First-principles data

compound & method & remark & smallest bond length between Cl of the adsorbate and Sc of the surface [angstrom] & smallest bond length between C of the adsorbate and Sc of the surface [angstrom] & smallest bond length between H of the adsorbate and Sc of the surface [angstrom] & d$_{max}$(Cl-Si) within the adsorbate [angstrom] & Si-C bond length of the adsorbed species [angstrom] & C-H bond length of the adsorbed species [angstrom] \\
\hline
cyclo[CH(SiCl3)CHCHCHCH] adsorbed on Sc/Si-terminated ScSi(010) (axes c < a < b) & rev-vdW-DF2 & some starts fell apart, so it may be short-lived & 2.72 & 2.42 & 2.20 & 2.15 & 1.88 & 1.20 \\